Y2MnNi3P4 (P-4m2) by r2SCAN meta-GGA -> ΔHf -1.02 eV/atom
BaRhZn4 (Pmma) by r2SCAN meta-GGA -> ΔHf -0.30 eV/atom
Mg2MnNi3 (P63/mmc) by r2SCAN meta-GGA -> ΔHf -0.20 eV/atom
MnPt4Cu (P21/m) by r2SCAN meta-GGA -> ΔHf -0.36 eV/atom
Mn3Rh4Sn (I4/mmm) by r2SCAN meta-GGA -> ΔHf -0.53 eV/atom
AcNpN2F (P4/nmm) by r2SCAN meta-GGA -> ΔHf -2.33 eV/atom
Sr2YPuO6 (P21/c) by r2SCAN+U -> ΔHf -3.41 eV/atom
K2TiOS2 (C2/c) by r2SCAN meta-GGA -> ΔHf -1.97 eV/atom
Y4Pd2InGe4 (C2/m) by r2SCAN meta-GGA -> ΔHf -0.96 eV/atom
PbFe2V2O8F2 (C2/m) by r2SCAN+U -> ΔHf -2.15 eV/atom
Sr2Ca (Cmcm) by r2SCAN meta-GGA -> ΔHf -0.01 eV/atom
Y2MgFe2 (Cmmm) by r2SCAN meta-GGA -> ΔHf 0.06 eV/atom
BaAcPSe (R3m) by r2SCAN+rVV10 -> ΔHf -2.01 eV/atom
PdInBi3 (C2/m) by r2SCAN+rVV10 -> ΔHf -0.08 eV/atom
Na2PaCl6 (P42/mnm) by r2SCAN+rVV10 -> ΔHf -2.23 eV/atom
Ti2FeCoIr2In2 (P-4m2) by r2SCAN meta-GGA -> ΔHf -0.44 eV/atom
RuCuGa2 (Cmme) by r2SCAN meta-GGA -> ΔHf -0.28 eV/atom
CrRhTiO6 (P42nm) by r2SCAN+U -> ΔHf -2.09 eV/atom
RbAg2VCl8 (P-1) by r2SCAN+rVV10 -> ΔHf -1.25 eV/atom
Pd3Pt2Sb2 (C2/m) by r2SCAN meta-GGA -> ΔHf -0.34 eV/atom
Li4Cu3AcF12 (Im-3) by r2SCAN meta-GGA -> ΔHf -2.84 eV/atom
FeI3Cl4 (Imm2) by r2SCAN+U+rVV10 -> ΔHf -0.47 eV/atom
Fr2LiCeCl6 (Fm-3m) by r2SCAN+U -> ΔHf -2.42 eV/atom
C9H15ClN2O3 (P21) by r2SCAN+rVV10 -> ΔHf -0.41 eV/atom